formula, symmetry, case, method, remark, result
Ru, P63/mmc, substitutional Rh (RhRu), RPBE on r2SCAN geometries, not checked against measurements, solution energy (against bulk Rh) -0.01 eV
amorphous Si3N4 with one added Fe atom, -, "q = 0, average of the lowest-energy sites of the cells", HSE06 on r2SCAN geometries, not checked against measurements; a learned potential made the glass; the guest binds to a flaw of the glass in some cells; charge or spin leaves the guest in some cells; an electronic state is unsure; this method may prefer other sites, solution energy (against a free Fe atom) -2.49 eV
TiAlN2, I41/amd, "Cd on Ti's site, an ordered alloy", optB86b-vdW on r2SCAN geometries, not checked against measurements, solution energy (against bulk Cd and bulk Ti) 5.78 eV
CoSi2, Fm-3m, "Cr-on-Co substitution (CrCo), element-rich limits at μ_i = μ_i(pure element) or where a vacancy formation energy reaches zero, other compounds neglected", DFT-r2SCAN, not checked against measurements, "solution energy (Co-rich, Cr from bulk Cr) 2.44 eV; solution energy (Si-rich, Cr from bulk Cr) 1.21 eV"
Ag atom dissolved interstitially in amorphous SiOCN with 11% H content, -, "q = +1, midgap Fermi level, mean over the most stable site in each supercell", HSE06 on r2SCAN geometries, not checked against measurements; the glass is a bond-switching model, solution energy (against a free Ag atom) -0.67 eV
Ti2AlN, P63/mmc, Sn-on-Al substitution (SnAl), DFT-r2SCAN, not checked against measurements, solution energy (against bulk Sn and bulk Al) 0.04 eV
VN, P-6m2, In-on-vanadium substitution (In_{V}), optB86b-vdW on r2SCAN geometries, not checked against measurements; a structure wasn't relaxed in its final electronic state, solution energy (against bulk In and bulk V) 6.81 eV
ZrN, Fm-3m, vanadium-on-Zr substitution, RPBE on r2SCAN geometries, not checked against measurements, solution energy (against bulk V and bulk Zr) 1.88 eV
TiSi, Pnma, "La on Si's site, rich limits set by the pure elements or spontaneous vacancies, ignoring other compounds", optB86b-vdW on r2SCAN geometries, not checked against measurements, "solution energy (Ti-rich, La from bulk La) 3.27 eV; solution energy (Si-rich, La from bulk La) 4.81 eV"
Pd2Si, P-62m, "Re-on-Pd substitution (RePd), most favorable crystallographically distinct site", DFT-r2SCAN, not checked against measurements, solution energy (against bulk Re and bulk Pd) 2.22 eV
TiAl3, I4/mmm, "vanadium-on-Al substitution, most favorable crystallographically distinct site", optB86b-vdW on r2SCAN geometries, not checked against measurements, solution energy (against bulk V and bulk Al) 0.84 eV
NbC, Fm-3m, "bound Cl–vacancy pair, with the vacancy on the C site,, Cl coordinated by 6 Nb and 12 C, vacancy formation energy included, Cl from HCl releasing H2, removed C referenced to elemental C", PBEsol on rescaled r2SCAN geometries, "not checked against measurements; the defect's cell may have distorted, which slightly raises its energy", solution energy (without zero-point energy) 3.00 eV; solution energy (with zero-point energy from r2SCAN) 3.01 eV
ZrB2, P6/mmm, "interstitial F, most stable site, F next to 3 Zr and 8 B, F taken from F2 gas", DFT-r2SCAN, not checked against measurements, solution energy (without zero-point energy) 2.64 eV; solution energy (with zero-point energy) 2.71 eV
Ti2CN, I41/amd, "vanadium-on-Ti substitution, ordered alloy", PBEsol on r2SCAN geometries, not checked against measurements, solution energy (against bulk V and bulk Ti) 1.25 eV
AuAl2, Fm-3m, "Mn-on-Al substitution (MnAl), element-rich limits at μ_i = μ_i(pure element) or where a vacancy formation energy reaches zero, other compounds neglected", optB86b-vdW on r2SCAN geometries, not checked against measurements, "solution energy (Au-rich, Mn from bulk Mn) 0.55 eV; solution energy (Al-rich, Mn from bulk Mn) 1.21 eV"
Mo2C, Pbcn, "N in an interstitial position (N_{i}), preferred site, N from NH3 with H2 evolution", RPBE on rescaled r2SCAN geometries, "not checked against measurements; the lowest interstitial has a host atom off its site, which may take a high barrier to reach; in the undisturbed crystal it would dissolve less, bind to vacancies more strongly and perhaps move faster", solution energy (without zero-point energy) 1.92 eV; solution energy (with zero-point energy from r2SCAN) 1.51 eV
Ru2Al3, I4/mmm, "Cr-on-Al substitution (CrAl), lowest of the nonequivalent sites, elemental-reference or zero-vacancy-energy bounds for the rich limits, equilibrium with other compounds disregarded", PBEsol on r2SCAN geometries, not checked against measurements, "solution energy (Ru-rich, Cr from bulk Cr) 0.57 eV; solution energy (Al-rich, Cr from bulk Cr) 1.69 eV"